| Crystal | Space group | System | Functional | Density of states within about 0.4 eV of the Fermi energy [states/eV per atom] |
|---|---|---|---|---|
| hexagonal LaNi4B | P6/mmm, no. 191 | C_{B}, 1 in every 6 substituted | DFT (PBEsol) | 0.580 |